Computed values

Formula, System, Theory, Remark, Result
amorphous Si3N4 with 4.3×10¹⁴ cm⁻² NH2 and 4.3×10¹⁴ cm⁻² NH, "MoCl5 adsorbed on a full inhibitor layer of acetylacetone (enol) (bound by Hacac + NH2* → C5H7O2* + NH3; 3.4 per nm²), surface cell area 1.16 nm², p = 10 Pa", transition-state theory on r²SCAN+rVV10, not checked against measurements; one patch of a glass that a learned potential made; the slab has a lower form; with estimated vibrations, "log10(θ) at adsorption-desorption equilibrium for the intact molecule, 400 °C, reactions ignored -4.1"
"O-covered TiN(111) (1 ML O in the sites the next N layer would occupy), 1/3 of the O carrying H", "HfCl4 adsorbed on a full inhibitor layer of trimethoxy(propyl)silane (bound by Si(nPr)(OMe)3 + H* → SiC5H13O2* + CH4O; 1.8 per nm²), less one molecule per cell,, surface cell area 1.62 nm², p = 10 Pa", transition-state theory on optB88-vdW//r²SCAN+rVV10, not checked against measurements; with estimated vibrations, "log10(θ) at adsorption-desorption equilibrium for the intact molecule, 250 °C, reactions ignored 0.0"
non-crystalline SiO2 with 4.1 surface OH groups per square nanometer, "HfCl4 adsorbed on a full inhibitor layer of CF3COOH (bound by CF3COOH + OH* → C2O2F3* + H2O; 3.4 per nm²), less one molecule per cell,, surface cell area 1.45 nm², p = 10 Pa", transition-state theory on rev-vdW-DF2//r²SCAN+rVV10, not checked against measurements; one patch of a glass that a learned potential made; the slab has a lower form; with estimated vibrations, "log10(θ) at adsorption-desorption equilibrium for the intact molecule, 250 °C, reactions ignored -7.7"
non-crystalline TiO2 with 4.1 surface OH groups per square nanometer, "MoO2Cl2 adsorbed, surface cell area 1.46 nm², p = 10 Pa", transition-state theory on optB88-vdW//r²SCAN+rVV10, not checked against measurements; one patch of a glass that a learned potential made, "log10(θ) at adsorption-desorption equilibrium for the intact molecule, 250 °C, reactions ignored -3.2"
molybdenum (110) surface with an ordered (2×1) oxygen adlayer in three-fold hollows at half-monolayer coverage, "butanethiol adsorbed, surface cell area 1.12 nm², p = 10 Pa", transition-state theory on rev-vdW-DF2//r²SCAN+rVV10, not checked against measurements, "log10(θ) at adsorption-desorption equilibrium for the intact molecule, 250 °C, reactions ignored -1.9"
"hydroxylated (-111) surface of monoclinic ZrO2, with 4.5 bridging OH groups per nm²", "tricarbonyl(2,3-dimethylbutadiene)ruthenium adsorbed, surface cell area 1.33 nm², p = 10 Pa", transition-state theory on ωB97M-V//r²SCAN+rVV10, not checked against measurements, "log10(θ) at adsorption-desorption equilibrium for the intact molecule, 250 °C, reactions ignored -5.0"
Pt(111) (clean surface), "MoO2Cl2 adsorbed on a full inhibitor layer of ethanol (bound by EtOH → C2H5O* + ½ H2; 4.2 per nm²), surface cell area 1.67 nm², p = 10 Pa", transition-state theory on rev-vdW-DF2//r²SCAN+rVV10, not checked against measurements; the reference layer relaxed to a lower form; with estimated vibrations, "log10(θ) at adsorption-desorption equilibrium for the intact molecule, 400 °C, reactions ignored -11.1"
Cu(111) (clean surface), "RuO4 adsorbed, surface cell area 0.88 nm², p = 10 Pa", transition-state theory on r²SCAN+rVV10, -, "log10(θ) at adsorption-desorption equilibrium for the intact molecule, 250 °C, reactions ignored 0.0"
non-crystalline Al2O3 with 7.2 surface OH groups per square nanometer, "MoCl5 adsorbed on a full inhibitor layer of benzotriazole (bound by benzotriazole + OH* → C6H4N3* + H2O; 3.6 per nm²), less one molecule per cell,, surface cell area 1.11 nm², p = 10 Pa", transition-state theory on HSE06-D3(BJ)//r²SCAN+rVV10, not checked against measurements; one patch of a glass that a learned potential made; the slab has a lower form; with estimated vibrations, "log10(θ) at adsorption-desorption equilibrium for the intact molecule, 400 °C, reactions ignored -3.6"
W(110) (clean surface), "methoxo(methyl)bis(methylcyclopentadienyl)hafnium adsorbed on a full inhibitor layer of 3-hexyne (bound by hexyne → C6H9* + ½ H2; 3.4 per nm²), less one molecule per cell,, surface cell area 1.48 nm², p = 10 Pa", transition-state theory on r²SCAN+rVV10, not checked against measurements; with estimated vibrations, "log10(θ) at adsorption-desorption equilibrium for the intact molecule, 250 °C, reactions ignored -6.4"
non-crystalline Ta2O5 with 4.7 surface OH groups per square nanometer, "dicarbonyl(cyclopentadienyl)(ethyl)ruthenium adsorbed, surface cell area 1.27 nm², p = 10 Pa", transition-state theory on r²SCAN+rVV10, not checked against measurements; one patch of a glass that a learned potential made; the slab has a lower form, "log10(θ) at adsorption-desorption equilibrium for the intact molecule, 250 °C, reactions ignored -4.1"
Cu2O(100) with 5.6 bridging OH per nm² (a model of copper's native oxide), "bis(2,4-dimethylpentadienyl)ruthenium adsorbed, 1.43 nm² cell, gas at 10 Pa", transition-state theory on r²SCAN+rVV10, not checked against measurements, "log10(θ) at adsorption-desorption equilibrium for the intact molecule, 250 °C, reactions ignored -4.9"